crystal	space group	system	functional	remark	net magnetic moment μ [Bohr magnetons per atom]
intermetallic CoNi2Cu2	No. 139	-	optB88-vdW	-	0.51
CuNi3I8 (copper nickel iodide)	No. 12	nanosheet, 2 layers thick	PBE+D3(BJ)	-	0.44
CrMnSe2 (chromium manganese selenide)	No. 164	(10-10)-oriented surface, 9.9 Å slab	PBE	not the ground state	1.95
CuCrBr4	P2/m	sheet, 2 layers	rVV10	-	0.50